DFT results

crystal  space group  theory  heat of formation [eV per atom]
Y$_3$LuAl$_4$  Im$\bar{3}$m  DFT (LDA)  -0.44
WTaSi2C4  P3m1  RPA@r2SCAN  0.11